Computed values

[r2SCAN] Nd3IO7 (#36), without spin polarization: calculated density = 6.61 g cm⁻³
[r2SCAN+rVV10] ScGe3Te6 (#11): calculated density = 5.85 g cm⁻³, energy above the convex hull of competing phases = 87 meV/atom, cohesive energy E_c = 3.46 eV/atom, D(E_F) = 0.16 per eV per atom
[r2SCAN] Cu3TiSe4 (#215): calculated density = 5.17 g cm⁻³, energy above the convex hull of competing phases = -18 meV/atom, cohesive energy E_c = 3.95 eV/atom, D(E_F) = 1.10 per eV per atom
[r2SCAN] auricupride (Cu3Au): calculated density = 12.38 g cm⁻³, energy above the convex hull of competing phases = -11 meV/atom, cohesive energy E_c = 3.81 eV/atom, D(E_F) = 0.26 per eV per atom
[PBEsol] Ca2NiGe2 (#12): calculated density = 4.69 g cm⁻³, energy above the convex hull of competing phases = 3 meV/atom, D(E_F) = 0.48 per eV per atom
[r2SCAN+D4] Y3C (#166): calculated density = 4.48 g cm⁻³, energy above the convex hull of competing phases = 55 meV/atom, D(E_F) = 0.55 per eV per atom
[r2SCAN+rVV10] Cs3OCl (#62): calculated density = 4.50 g cm⁻³, energy above the convex hull of competing phases = -18 meV/atom, cohesive energy E_c = 2.97 eV/atom
[r2SCAN+rVV10] rock salt indium monoarsenide: calculated density = 6.96 g cm⁻³, energy above the convex hull of competing phases = 196 meV/atom, cohesive energy E_c = 3.02 eV/atom, D(E_F) = 0.57 per eV per atom; vs observed: InAs (F-43m): density 5.68 g/cm³ (300 K); InAs (zinc blende, F-43m): cohesive energy 549 kJ/mol
[r2SCAN+rVV10] Hf2Mn (#140): calculated density = 12.03 g cm⁻³, cohesive energy E_c = 5.60 eV/atom, D(E_F) = 1.088 per eV per atom
[r2SCAN+rVV10] Sc3AsTe3 (#11): calculated density = 5.27 g cm⁻³, energy above the convex hull of competing phases = 49 meV/atom, cohesive energy E_c = 4.74 eV/atom, D(E_F) = 0.11 per eV per atom
[r2SCAN+U] GaCrO3 (#148): calculated density = 5.81 g cm⁻³, energy above the convex hull of competing phases = 13 meV/atom
[r2SCAN] InAsSe (#62): calculated density = 5.26 g cm⁻³, energy above the convex hull of competing phases = 43 meV/atom, cohesive energy E_c = 3.02 eV/atom
[r2SCAN] YLF (lithium yttrium fluoride): calculated density = 4.00 g cm⁻³, energy above the convex hull of competing phases = -10 meV/atom, cohesive energy E_c = 5.59 eV/atom; vs observed: density 3.99 g/cm³ (tetragonal, single crystal, undoped)
[PBEsol] Cr8Ru (I4/mmm): calculated density = 8.30 g cm⁻³, energy above the convex hull of competing phases = 53 meV/atom, D(E_F) = 0.91 per eV per atom
[r2SCAN+rVV10] CsZnPO4 (Pna21): calculated density = 4.23 g cm⁻³, energy above the convex hull of competing phases = -71 meV/atom, cohesive energy E_c = 4.84 eV/atom
[r2SCAN] Hf15AuC8N8 (#1): calculated density = 13.08 g cm⁻³, energy above the convex hull of competing phases = 127 meV/atom, cohesive energy E_c = 7.56 eV/atom, D(E_F) = 0.19 per eV per atom
[r2SCAN+rVV10] NaIrSe2 (#166): calculated density = 7.69 g cm⁻³, energy above the convex hull of competing phases = 28 meV/atom, cohesive energy E_c = 4.24 eV/atom
[r2SCAN] LaGeSbO6 (#149): calculated density = 5.97 g cm⁻³, energy above the convex hull of competing phases = -37 meV/atom, cohesive energy E_c = 5.41 eV/atom
[r2SCAN] BaCdS2 (#62): calculated density = 4.77 g cm⁻³, energy above the convex hull of competing phases = 17 meV/atom, cohesive energy E_c = 3.87 eV/atom
[r2SCAN] orthorhombic dicesium molybdate: calculated density = 4.35 g cm⁻³, energy above the convex hull of competing phases = -164 meV/atom, cohesive energy E_c = 4.91 eV/atom; vs observed: density 4.38 g/cm³ (orthorhombic, 298 K)
[r2SCAN] PtIn (#12): calculated density = 13.65 g cm⁻³, energy above the convex hull of competing phases = 54 meV/atom, cohesive energy E_c = 4.61 eV/atom, D(E_F) = 0.33 per eV per atom
[r2SCAN] Tb5NiPb3 (#193): calculated density = 10.04 g cm⁻³, energy above the convex hull of competing phases = 18 meV/atom, D(E_F) = 0.78 per eV per atom
[r2SCAN+U] VMo2O6 (#31): calculated density = 5.69 g cm⁻³, energy above the convex hull of competing phases = 9 meV/atom, D(E_F) = 0.04 per eV per atom
[r2SCAN] Hf4Co4Ge7 (I4/mmm): calculated density = 10.94 g cm⁻³, energy above the convex hull of competing phases = 16 meV/atom, cohesive energy E_c = 5.26 eV/atom, D(E_F) = 0.46 per eV per atom